Simulation summary

Calculations on a neutral As-on-P antisite defect (next to 3 Al and 1 Ga) in Ga2AlPAs2 in Pm, #6 (24-atom cell, from the pure elements) with r2SCAN (remark: doubtful: it includes the strain energy of another functional's geometry) yield a formation enthalpy of 0.2 eV.